First-principles data

[DFT (r2SCAN)] tetragonal La2RuAgN (P4/mmm): states at the Fermi level per eV per atom of its element (La 5d) = 0.47, states at the Fermi level per eV per atom of its element (La 4f) = 0.064, states at the Fermi level per eV per atom of its element (Ru 4d) = 0.36, states at the Fermi level per eV per atom of its element (Ag 4d) = 0.037, states at the Fermi level per eV per atom of its element (N 2p) = 0.063
[r²SCAN+U] AgMnAs2O7 (C2): field gradient Vzz (Ag) = -6.88 ×10²¹ V/m², field gradient's asymmetry (Ag) = 0.80, field gradient Vzz (Mn) = 4.06 ×10²¹ V/m², field gradient's asymmetry (Mn) = 0.02, quadrupole coupling size (Mn) = 32.4 MHz, highest NQR line (Mn) = 9.73 MHz
[DFT (r2SCAN)] tetragonal La2YPt2 (P4/mbm): nearest neighbours (La–Pt) = 3.03 Å, nearest neighbours (Y–Pt) = 3.07 Å
[DFT (r2SCAN)] tetragonal SrAu2GaAl (P4/nmm): resistivity times mean free path along worst axis = 32.4 ×10⁻¹⁶ Ω m²
[DFT (r2SCAN)] tetragonal ScRh2Ga (P4/mmm): unscreened plasma energy of free electrons = 2.99 eV, least unscreened plasma energy over polarisations = 2.55 eV, lowest plasmon = 13.15 eV, interband onset = 0.33 eV, sunlight absorbed by an opaque piece = 45 %, daylight through a 10 nm film = 23 %
[r²SCAN+rVV10] tetragonal CaSnGeCl6 (P42nm): field gradient Vzz (Ca) = 0.91 ×10²¹ V/m², field gradient's asymmetry (Ca) = 0.19, quadrupole coupling size (Ca) = 0.897 MHz, highest NQR line (Ca) = 0.192 MHz, field gradient Vzz (Sn) = -2.36 ×10²¹ V/m², field gradient's asymmetry (Sn) = 0.33
[DFT (r2SCAN)] K2In2GeO6 (C2/m): electron density of states mass = 0.36 m_e, effective density of conduction states at 300 K = 5.4e+18 per cm³, distance to the next conduction band = 3.31 eV, hole mass = 3.6 m_e, hole density of states mass = 8.6 m_e, effective density of valence states at 300 K = 6.3e+20 per cm³
[DFT (r2SCAN)] tetragonal Ba2CdS2F2 (P-4m2): electron effective mass = 0.42 m_e
[DFT (r2SCAN)] Ca2Ru2Si2B (C2/m): bulk modulus = 91 GPa
[r²SCAN shifted to the HSE06 gap with spin–orbit coupling] RbK2Tl3I6 (C2/m): refractive index at long wavelengths = 2.03, electronic permittivity = 4.13, refractive index at 589 nm = 2.14, birefringence at long wavelengths = 0.010, birefringence at 589 nm = 0.017, Abbe number = 13
[r²SCAN with spin–orbit coupling] monoclinic SbNSe (P21/c): valence spin splitting = 0.00 meV, valence spin splitting coefficient α = 0.00 eV Å, conduction spin splitting = 0.00 meV, conduction spin splitting coefficient α = 0.00 eV Å
[r²SCAN+rVV10] cubic Cs2AgRhBr6 (Fm-3m): energy above hull = 10 meV/atom, cohesive energy = 3.10 eV/atom, density = 5.32 g/cm³
[r²SCAN+U+rVV10] trigonal MnNpI6 (P-31m): electron mass (in the ab plane) = 24 m_e, electron mass (along c) = 3.9 m_e
[DFT (r2SCAN)] TiNiPtIn (F-43m): volume = 15.4 Å³/atom
[DFT (r2SCAN)] orthorhombic SrAg (Cmcm): interband ε2 (3 eV) = 3.3, interband ε2 (5 eV) = 2.4
[r²SCAN+rVV10] tetragonal KIn2I3 (I4/mmm): field gradient Vzz (K) = 0.111 ×10²¹ V/m², field gradient's asymmetry (K) = 0.00, quadrupole coupling size (K) = 0.162 MHz, highest NQR line (K) = 0.081 MHz, field gradient Vzz (In) = 0.56 ×10²¹ V/m², field gradient's asymmetry (In) = 0.00
[r²SCAN+rVV10] Pr2(C2O4)3·6H2O (P-1): elastic constant (C44) = 28.5 GPa, elastic constant (C55) = 17.4 GPa, elastic constant (C66) = 9.2 GPa, elastic constant (C14) = 10.0 GPa, elastic constant (C15) = -12.1 GPa, elastic constant (C16) = 9.9 GPa
[DFT (r2SCAN)] CaCo6Ga6 (Immm): formation energy = -0.24 eV/atom
[DFT (r2SCAN)] Zn5Al2S8 (I-4m2): formation energy = -1.06 eV/atom
[DFT (r2SCAN)] CaAl2 (P63/mmc): resistivity times mean free path along worst axis = 84.0 ×10⁻¹⁶ Ω m²
[DFT (r2SCAN)] rhombohedral Li2CdZnF6 (R3): mean Bader basin volume (Li) = 2.9 Å³, mean Bader basin volume (Cd) = 14.2 Å³, mean Bader basin volume (Zn) = 8.8 Å³, mean Bader basin volume (F) = 13.5 Å³
[DFT (r2SCAN)] monoclinic Ba2BiCmO6 (P21/c): energy above hull = 0.0 meV/atom, cohesive energy = 5.29 eV/atom, density = 8.31 g/cm³, net moment = 0.00 μB per formula unit, formation energy with spin-orbit coupling = -2.522 eV/atom
[DFT (r2SCAN)] BaAg4Al9 (I4/mcm): mean Bader charge (Ba) = 1.24 e, mean Bader charge (Ag) = -1.34 e, mean Bader charge (Al) = 0.46 e
[r²SCAN+rVV10] monoclinic K2NdP2S7 (P21/c): electron density of states mass = 2.0 m_e, effective density of conduction states at 300 K = 6.9e+19 per cm³, distance to the next conduction band = 0.00 eV, hole mass = 1.8 m_e, hole density of states mass = 3.1 m_e, effective density of valence states at 300 K = 1.4e+20 per cm³
[r²SCAN+U] monoclinic Li3CrO4 (Pc): nearest neighbours (Cr–O) = 1.70 Å, nearest neighbours (Li–O) = 1.93 Å
[r²SCAN+U+rVV10] orthorhombic Cs2CuBr4 (Pnma): largest spin moment within a sphere = 0.50 μB, best other order less best altermagnet = -0.8 meV per magnetic atom
[r²SCAN+rVV10] rhombohedral SbF3 (R-3): electron mass (in the ab plane) = 1.4 m_e, electron mass (along c) = 2.9 m_e
[DFT (r2SCAN)] orthorhombic LaPd7Zn5 (Imm2): unscreened plasma energy of free electrons = 3.91 eV, least unscreened plasma energy over polarisations = 3.77 eV, plasmonic quality −ε1/ε2 at 633 nm = 0.18, sunlight absorbed by an opaque piece = 37 %, daylight through a 10 nm film = 26 %, width of hyperbolic range = 0.00 eV
[r²SCAN+rVV10] Ba3CrU2S9 (P-3m1): states at Fermi level with spin-orbit coupling = 0.27 per eV per atom
[r²SCAN+U] tetragonal CuCrSbO6 (P42nm): electron effective mass = 1.60 m_e
[DFT (r2SCAN)] hexagonal SrPt3Zn2 (P6/mmm): electrons per atom (filled shells, Pt 5d) = 9.3, band centre from the Fermi level (filled shells, Pt 5d) = -3.15 eV, electrons per atom (filled shells, Zn 3d) = 10, band centre from the Fermi level (filled shells, Zn 3d) = -7.38 eV
[DFT (r2SCAN)] Ca4MgIn (C2/m): colour CIELAB (L*) = 83, colour CIELAB (a*) = 2, colour CIELAB (b*) = 13, colour CIELAB (C*) = 13